Computed values

| Formula | Case | Method | Remark | Result |
|---|---|---|---|---|
| Si substituting for Mo at the Σ5 (310)[001] symmetric tilt grain boundary in bcc Mo | 1 Si atom per 0.31 nm² of GB, loaded normal to the GB at 0 K, lateral dimensions fixed, 52-site bicrystal, minimum width 5.2 Å, GB spacing 13 Å, strain relative to the clean bicrystal length, tension positive | r2SCAN | not fully relaxed | normal stress (at 12% strain) 18.0 GPa |
| interstitially C-doped Σ3 (111)[1-10] symmetric tilt GB in bcc W | 1 C atom per 0.17 nm² of GB, loaded normal to the GB at 0 K, lateral dimensions fixed, 30-site bicrystal, minimum width 4.5 Å, GB spacing 14 Å, strain relative to the clean bicrystal length, tension positive | RPBE | a rearranged structure's, as it has already given way in part | normal stress (at 15% strain) 33.0 GPa; normal stress (at 18% strain) 36.7 GPa; normal stress (at 21% strain) 39.8 GPa; normal stress (at 24% strain) 42.2 GPa; normal stress (at 25.5% strain) 43.1 GPa; normal stress (at 26.25% strain) 43.4 GPa |
| Pb_Cu substitutional defect at the Σ5(310)[001] STGB in fcc Cu | 1 Pb atom per 0.20 nm² of GB, loaded normal to the GB at 0 K, lateral dimensions fixed, 40-site bicrystal, minimum width 3.6 Å, GB spacing 12 Å, strain relative to the clean bicrystal length, tension positive | RPBE | - | normal stress (at 0% strain) -5.8 GPa; normal stress (at 3% strain) -1.5 GPa; normal stress (at 6% strain) 2.1 GPa; normal stress (at 9% strain) 4.8 GPa; normal stress (at 12% strain) 6.7 GPa; normal stress (at 15% strain) 8.0 GPa |